Computed values

As substituting for Sb (site 2 of 2) in In3GaP2Sb2 (P1) (1 in 8) was studied in r2SCAN, where its a equals 4.285 Å, its lattice constant b equals 7.481 Å, its lattice constant c equals 7.483 Å, its ⟨d_NN⟩ (dopant site, 4-fold coordination) equals 2.626 Å and its relative variation of the volume per atom equals -1.303 %.
Within LDA, LuScO2(11-20) surface (R-3m) (3.5 Å thick) is found to have a vacuum work function of 2.90 eV.
The (110) surface of ScCo (Pm-3m) (13.0 Å film) was studied in TASK (remark: doubtful), where its vacuum work function equals 3.87 eV.
Within MACE-MPA-0 (machine-learned potential), La4Hf3O12 (R-3) is found to have a V/N of 13.8 A^3/atom.
ZnGeH6 (R-3) was studied in HSE12s, where its density of states within about 0.4 eV of the Fermi energy equals 0.079 states/eV per atom.
Within vdW-DF-cx, V2W2BC3 (Cm) is found to have a computed band gap E_g of 0.00 eV.
Within PET-OMAD-S (machine-learned potential), the (110) surface of La5Se4S (I4/mmm) (9.0 Å film) is found to have a surface formation energy of 0.45 J/m^2.
Within PBEsol, MnFe4PtNi4(110) surface (P4mm) (3.6 Å thick) is found to have a density of states within about 0.2 eV of the Fermi energy of 1.030 states/eV per atom, a spin polarisation near the Fermi level of -51.46 % and a maximum atom-resolved spin moment of 3.833 Bohr magnetons.
Within PBEsol, Li8Ba2Bi3Sb (Pm) is found to have an enthalpy of formation of -0.73 eV per atom.
Within r2SCAN, the (100) surface of Ti2NiZn5 (I4/mmm) (7.7 Å film) is found to have a density of states within about 0.2 eV of the Fermi energy of 0.508 states/eV per atom, a spin polarisation near the Fermi level of 12.77 % and a maximum atom-resolved spin moment of 1.287 Bohr magnetons.
Within HSE06, chromium dinitride (P-6m2) (remark: doubtful: it includes the strain energy of another functional's geometry) is found to have an enthalpy of formation of 0.02 eV per atom.
MnNi3(100) surface (I4/mmm) (5.2 Å thick) was studied in PBEsol+DMFT (remark: not the ground state), where its maximum PM-phase persistent d-shell moment equals 3.866 Bohr magnetons and its largest instantaneous d-electron local moment equals 3.956 Bohr magnetons.
Within r2SCAN, a (101) film of NiCuIn4 (slab thickness ca. 7 Å, Miller indices {111} in the underlying cubic lattice, Al substitution at the outermost In positions) is found to have a vacuum work function of 4.00 eV.
K2RuBr6 (C2/m) was studied in LC-ωPBE, where its computed HOMO-LUMO gap equals 7.025 eV and its maximum atom-resolved spin moment equals 1.794 Bohr magnetons.
K5PdO2I (P4/mmm) was studied in r2SCAN, where its a equals 5.301 Å and its lattice constant c equals 9.235 Å.
The (110) surface of Hg2SSe (I-42d) (10.6 Å film) was studied in HSE06, where its computed band gap E_g equals 1.13 eV.
Within r2SCAN, MnGaAl (Amm2) is found to have a computed band gap E_g of 0.00 eV.
Within HSE06, the (110) surface of Ti2MoSb (P4/mmm) (9.6 Å film) (remark: doubtful: it includes the strain energy of another functional's geometry) is found to have a surface formation energy of 1.45 J/m^2.
Ag5Cu4 (I4/mmm) was studied in BEEF-vdW, where its density of states within about 0.2 eV of the Fermi energy equals 0.303 states/eV per atom.
Within r2SCAN, scandium tantalate (P2_1) is found to have a computed smallest direct gap of 3.663 eV.
Within PBEsol, CoPd4Pt4 (Cm) is found to have an average distance from Pt to its 12 nearest neighbors of 2.732 Å and an average distance from Pd to its 12 nearest neighbors of 2.733 Å.
A sheet of Pd5BiSe2 (I4/mmm) (N = 2 layers) was studied in HSE06+D3(BJ) (remark: doubtful), where its density of states within about 0.2 eV of the Fermi energy equals 0.398 states/eV per atom.
Ti substituting for Y in Y3MoO6 (R-3) (16.7% Ti) was studied in r2SCAN (remark: doubtful), where its a equals 9.386 Å, its lattice constant c equals 10.70 Å, its ⟨d_NN⟩ (dopant site, 6-fold coordination) equals 2.127 Å and its relative variation of the volume per atom equals -3.821 %.
Within HSE06, substitutional C on the N site (C_N) (site 1 of 4) in InAl2N2As (Cm) (substitution level 1/12) is found to have a substitution energy E_sub of 2.33 eV.